First-principles data

crystal; space group; functional; remark; excess enthalpy over a mechanical mixture of P4mm FeCoMnNi and P4mm CuCoMnNi [meV per atom]
tetragonal Fe3CuCo4Mn4Ni4; I4mm, no. 107; PBEsol; doubtful: it includes the strain energy of another functional's geometry; -8.168